DFT results

formula; symmetry; system; functional; remark; result
NaCl; -; Cl vacancy (Va_Cl) diffusion, q=+1; CCSD(T) embedded in RPA+; -; barrier height for a single migration step of 3.97 Å (shortest jump length) 0.81 eV
Ge; -; C–N complex (C_Ge–N_Ge); HSE06 hybrid DFT; -; "total magnetic moment in charge state 0 1 μ_B; total magnetic moment in charge state -1 0 μ_B; total magnetic moment in charge state -2 1 μ_B; total magnetic moment in charge state -3 0 μ_B"
Ce3Al2I2; C2/m; (20-1) surface, ending in I over Ce; r2SCAN+rVV10; -; γ_surf 0.6 J/m^2
Sr5InGe2; I4/mcm; (001) surface plane, top layer In, then 2 Sr and, on the other side, top layer 2 Sr, then SrGe2; r2SCAN meta-GGA; -; "average surface energy 0.67 J/m^2; half the trace of the mean surface stress tensor (tensile positive) -0.3 N/m"
Ti3Ni4Sb4; I-42m; (101) surface plane, top layer a half layer of Sb, then Ni; r2SCAN meta-GGA; -; "average surface energy 1.62 J/m^2; filled surface-state position with respect to the VB maximum 0.24 eV; depth of empty surface states below the conduction band minimum 0.38 eV; half the trace of the mean surface stress tensor (tensile positive) 1.3 N/m"
CdS; P6_3mc; Co dopant on a Cd site, on the 2b lattice site, (x, y, z) = (1/3, 2/3, 0.17); r2SCAN+rVV10 with HSE06 band edges; further charges may be stable; "transition level ε(1+/0) measured from the VBM 0.23 eV; transition level ε(1+/0) measured down from the CBM 1.94 eV"
Sc2Nb; C2/m; (100) surface, ending in ScNb over Sc; r2SCAN meta-GGA; -; tensile surface stress τ averaged over in-plane directions 1.1 N/m
Mn5GaSe8; F-43m; (111) surface plane, top layer a half layer of Se, then Se and 3 Mn; r2SCAN meta-GGA; -; work function 5.4 eV
HfO2; Pca2_1; O interstitial; r2SCAN with HSE06 band edges; -; "zero-phonon line (ZPL) for electron capture at q = 0 3.55 eV; reorganisation energy λ for electron capture by a centre of charge 0 3.19 eV"
La2GeBrCl; P3m1; -; r2SCAN+rVV10; -; "E_hull 3 meV/atom; E_coh 4.94 eV per atom; crystal density 4.93 g/cm3"
BaBiBS4; C2/m; La dopant on a Ba site, Δμ at the growth limit of lowest defect ΔHf; r2SCAN with HSE06 band edges; further charges may be stable; "formation energy E_f of the defect with charge +2 for a Fermi level at the top of the valence band -2.16 eV; formation energy E_f of the defect with charge +1 for a Fermi level at the top of the valence band -1.45 eV"
Rb2CrO4; Pnma; (100) surface plane, top layer Rb, then O; r2SCAN meta-GGA; -; "filled surface-state position with respect to the VB maximum 0.14 eV; tensile surface stress τ averaged over in-plane directions 0.1 N/m"